DFT-PBEsol gives α-Cr a lattice constant a of 2.811 Å, a density of 7.771 g/cm³ and a mean distance to the nearest neighbour of 2.435 Å. In the lab, Cr (Im-3m) shows a = 2.885 Å (α, cI2, 298 K) and a density of 7.22 g/cm³ (bcc, single crystal, 293 K).
rVV10 predicts that h-BN (-1.6% [1-100] uniaxial strain) has a lattice constant a of 2.491 Å, a lattice constant c of 6.647 Å, a density of 2.284 g/cm³, a mean distance to the nearest neighbour of 1.437 Å, a shortest distance from B to its first shell of neighbours of 1.437 Å and a longest distance from B to its first shell of neighbours of 1.450 Å. Experimentally, unstrained BN (hexagonal (h-BN), P63/mmc) has a = 2.5, c = 6.6 Å. Experimentally, unstrained BN (hexagonal, P63/mmc) has a density of 2.25 g/cm³ (theoretical).
DFT-PBEsol predicts that rhombohedral Zn3GaAlO6 (space group R3m) (-1.5% [0001] uniaxial strain) has a lattice constant a of 3.170 Å, a lattice constant c of 40.94 Å, a density of 5.437 g/cm³, a mean distance to the nearest neighbour of 1.937 Å, a shortest distance from O to its first shell of neighbours of 1.830 Å and a longest distance from O to its first shell of neighbours of 2.032 Å.
DFT (r2SCAN) predicts that CdI2-type PdTe2 (pressure: 4 GPa) has a lattice constant a of 4.018 Å, a lattice constant c of 5.048 Å, a density of 8.506 g/cm³, a mean distance to the nearest neighbour of 2.697 Å, a shortest distance from Pd to its first shell of neighbours of 2.697 Å and a longest distance from Pd to its first shell of neighbours of 2.697 Å. In experiments on PdTe2 (Cd(OH)2 (C6) type, P-3m1) at ambient pressure, the density is 8.3 g/cm³ (single crystal, X-ray density). In experiments on PdTe2 (Cd(OH)2 type, P-3m1) at ambient pressure, a = 4.037, c = 5.126 Å (293 K, X-ray powder diffraction).
PBE+U predicts that orthorhombic Rb2CrMnF10 (space group Pmc2_1) has a lattice constant a of 5.528 Å, a lattice constant b of 7.848 Å and a lattice constant c of 10.85 Å.
DFT-PBEsol gives trigonal SnGe2SiO8 (space group P3) a lattice constant a of 5.227 Å, a lattice constant c of 9.354 Å, a density of 3.152 g/cm³ and a mean distance to the nearest neighbour of 1.704 Å.
DFT-PBEsol predicts that monoclinic Zn2Hg2Se3Te (space group Pm) (-1.2% [100] uniaxial strain) has a lattice constant a of 6.922 Å, a lattice constant b of 4.223 Å, a lattice constant c of 7.305 Å, a density of 6.970 g/cm³, a mean distance to the nearest neighbour of 2.537 Å and a shortest distance from Te to its first shell of neighbours of 2.604 Å.
PBE+D3(BJ) predicts that HfTiI8 (space group P2) (+0.5% uniaxial strain along [010]) has a lattice constant a of 6.891 Å, a lattice constant b of 8.281 Å, a lattice constant c of 7.046 Å, a density of 5.392 g/cm³, a mean distance to the nearest neighbour of 2.713 Å and a shortest distance from I to its first shell of neighbours of 2.583 Å.
DFT-PBEsol gives orthorhombic IrPt7 (space group Cmmm) ((001)-plane biaxial strain: -1%) a lattice constant a of 5.476 Å, a lattice constant b of 10.93 Å, a lattice constant c of 3.956 Å, a density of 21.84 g/cm³, a mean distance to the nearest neighbour of 2.715 Å and a shortest distance from Pt to its first shell of neighbours of 2.707 Å.
PBE+U gives monoclinic Li2Mn3GaO8 (space group P2/c) a lattice constant a of 5.891 Å, a lattice constant b of 5.981 Å, a lattice constant c of 10.15 Å and a β of the conventional cell of 125.4 °.
DFT (LDA) predicts that monoclinic Ru2Rh (space group C2/c) has a lattice constant a of 8.023 Å, a lattice constant b of 4.635 Å, a lattice constant c of 5.018 Å, a density of 12.86 g/cm³, a mean distance to the nearest neighbour of 2.617 Å and a β of the conventional cell of 122.4 °.
PBE+D3(BJ) predicts that HfNbSn2S8 (space group Cm) has a lattice constant a of 23.60 Å, a lattice constant b of 3.572 Å, a lattice constant c of 6.410 Å, a density of 4.878 g/cm³, a mean distance to the nearest neighbour of 2.510 Å and a β of the conventional cell of 105.4 °.
DFT-PBEsol predicts that monoclinic Mg2GeO2S2 (space group Cm) ((001)-plane biaxial strain: -1.2%) has a lattice constant a of 11.46 Å, a lattice constant b of 6.621 Å, a lattice constant c of 5.477 Å, a density of 3.476 g/cm³, a mean distance to the nearest neighbour of 2.006 Å and a shortest distance from Mg to its first shell of neighbours of 2.084 Å.
DFT-PBEsol predicts that YScGaN3 (space group Imm2) (+1.5% biaxial strain in the (001) plane) has a lattice constant a of 3.244 Å, a lattice constant b of 4.733 Å, a lattice constant c of 9.419 Å, a density of 5.641 g/cm³, a mean distance to the nearest neighbour of 2.206 Å and a shortest distance from Y to its first shell of neighbours of 2.310 Å.
DFT-PBE gives tetragonal Zr4Cr4Si5P2 (space group I4/mmm) a lattice constant a of 13.23 Å and a lattice constant c of 5.081 Å.
rev-vdW-DF2 gives orthorhombic Sn2SSe (space group Pmn2_1) ((010)-plane biaxial strain: +3%) a lattice constant a of 4.235 Å, a lattice constant b of 11.32 Å, a lattice constant c of 4.535 Å, a density of 5.322 g/cm³, a mean distance to the nearest neighbour of 2.710 Å and a shortest distance from S to its first shell of neighbours of 2.636 Å.
DFT-PBE predicts that CoPdSi2 (space group P21/m) has a lattice constant a of 5.415 Å, a lattice constant b of 3.288 Å, a lattice constant c of 5.999 Å, a density of 6.889 g/cm³, a mean distance to the nearest neighbour of 2.327 Å and a β of the conventional cell of 90.97 °.
DFT-PBE gives Mg2ZrTiO6 (space group P4/mmm) (at 5 GPa) a lattice constant a of 5.548 Å, a lattice constant c of 3.958 Å, a density of 3.866 g/cm³, a mean distance to the nearest neighbour of 2.100 Å and a mean distance from the Mg site to its 12 nearest neighbours of 2.783 Å.
DFT-PBE gives orthorhombic Co4HfNbSi4 (space group Cmmm) ((010)-plane biaxial strain: +0.8%) a lattice constant a of 5.252 Å, a lattice constant b of 9.648 Å, a lattice constant c of 5.253 Å, a density of 7.729 g/cm³, a mean distance to the nearest neighbour of 2.364 Å and a shortest distance from Hf to its first shell of neighbours of 2.870 Å.
PBE+D3(BJ) predicts that trigonal WCrS2Se2 (space group P3m1) has a lattice constant a of 3.160 Å, a lattice constant c of 12.30 Å, a density of 7.144 g/cm³, a mean distance to the nearest neighbour of 2.394 Å, a shortest distance from Cr to its first shell of neighbours of 2.306 Å and a longest distance from Cr to its first shell of neighbours of 2.423 Å.
DFT-PBEsol gives orthorhombic TiSi (space group Cmmm) a lattice constant a of 3.621 Å, a lattice constant b of 4.108 Å, a lattice constant c of 3.791 Å, a density of 4.473 g/cm³ and a mean distance to the nearest neighbour of 2.622 Å. Experimentally, TiSi (yeite, FeB type, Pnma) has a density of 4.24 g/cm³ (single crystal, calculated from EBSD cell and empirical formula).
DFT-PBE gives a sheet of NbWS2Se2 a lattice constant a of 3.329 Å, a lattice constant b of 6.015 Å, a mean distance to the nearest neighbour of 2.488 Å, a height between the outermost atoms of 3.519 Å, a shortest distance from S to its first shell of neighbours of 2.399 Å and a longest distance from S to its first shell of neighbours of 2.534 Å.
PBE+U predicts that cubic RbK2VO3 (space group P2_13) has a lattice constant a of 8.770 Å.
DFT-PBEsol predicts that t-ZrO2 has a lattice constant a of 3.576 Å, a lattice constant c of 5.165 Å, a density of 6.195 g/cm³, a mean distance to the nearest neighbour of 2.068 Å and a shortest distance from Zr to another atom of 2.068 Å. In the lab, ZrO2 (P42/nmc) shows a = 5.11 Å (tetragonal, face-centred fluorite-type cell) and a density of 6.1 g/cm³ (tetragonal, theoretical density).